Computed values

We ran DFT-r2SCAN on Ni5As4 (C2/m) and found that its Ni 3d contribution to N(E_F) in states per eV per Ni atom is 0.62, its As 4s contribution to N(E_F) in states per eV per As atom is 0.048 and its As 4p contribution to N(E_F) in states per eV per As atom is 0.40.
When Ba4AsOTe (No. 63) is calculated with r2SCAN+rVV10, the Ba 5d contribution to N(E_F) in states per eV per Ba atom is 0.88, the As 4s contribution to N(E_F) in states per eV per As atom is 0.011, the As 4p contribution to N(E_F) in states per eV per As atom is 0.11, the O 2p contribution to N(E_F) in states per eV per O atom is 0.062, the Te 5s contribution to N(E_F) in states per eV per Te atom is 0.012 and the Te 5p contribution to N(E_F) in states per eV per Te atom is 0.052.
We ran DFT-r2SCAN on Hf2MoNi intermetallic (No. 123) and found that its Hf 5d contribution to N(E_F) in states per eV per Hf atom is 0.59, its Mo 4d contribution to N(E_F) in states per eV per Mo atom is 1.11 and its Ni 3d contribution to N(E_F) in states per eV per Ni atom is 0.41.
When La2RhAg intermetallic (No. 166) is calculated with DFT-r2SCAN, the La 5d contribution to N(E_F) in states per eV per La atom is 0.46, the La 4f contribution to N(E_F) in states per eV per La atom is 0.045, the Rh 4d contribution to N(E_F) in states per eV per Rh atom is 0.066 and the Ag 4d contribution to N(E_F) in states per eV per Ag atom is 0.016.
We ran DFT-r2SCAN on Sc4AgAl3 intermetallic (No. 123) and found that its Sc 3d contribution to N(E_F) in states per eV per Sc atom is 1.01, its Ag 4d contribution to N(E_F) in states per eV per Ag atom is 0.18 and its Al 3p contribution to N(E_F) in states per eV per Al atom is 0.23.
When Mg2IrPd intermetallic (No. 123) is calculated with DFT-r2SCAN, the Ir 5d contribution to N(E_F) in states per eV per Ir atom is 0.42 and the Pd 4d contribution to N(E_F) in states per eV per Pd atom is 0.097.
We ran DFT-r2SCAN on yttrium rhodium boride (YRhB4) (No. 139) and found that its Y 4d contribution to N(E_F) in states per eV per Y atom is 0.24, its Rh 4d contribution to N(E_F) in states per eV per Rh atom is 0.29 and its B 2p contribution to N(E_F) in states per eV per B atom is 0.10.
We ran DFT-r2SCAN on V2Ir5Pd intermetallic (No. 38) and found that its V 3d contribution to N(E_F) in states per eV per V atom is 0.54, its Ir 5d contribution to N(E_F) in states per eV per Ir atom is 0.45 and its Pd 4d contribution to N(E_F) in states per eV per Pd atom is 0.38.